r2SCAN+rVV10 gives a 2D sheet of Bi2 Mn1 Te4 (bilayer, 180° twist, Te on top of Te) a conduction band minimum below the vacuum level of 4.03 eV.
DFT-r2SCAN gives a 2D sheet of tin disulfide (SnS2) (two monolayers in the same orientation, sulfur above sulfur) a conduction band minimum below the vacuum level of 5.24 eV.